Calculated properties

With PBEsol ΔSCF on r²SCAN geometries, we obtain for a Ti atom (bonded to 5 N at 2.07 to 2.16 Å; 2.2 Å from the defect's centre; 4.3 Å into the electrode from the electrode's other outer plane) at an N vacancy (4.3 Å into the electrode from the electrode's outer plane) in a stack of stack of ZrO2 (monoclinic, (010) orientation) between TiN(001) electrodes with its oxygen content raised by 5.5 atoms/nm² (remark: atoms' shifts narrowly missed their lab check; one small model of the interface) a Ti 2p BE shift vs. the same atom without the defect of -0.28 eV, a Ti 2p initial-state shift referenced to the same atom without the defect of -0.35 eV and a contribution of final-state screening to the titanium 2p XPS shift compared with the same atom without the defect of 0.07 eV.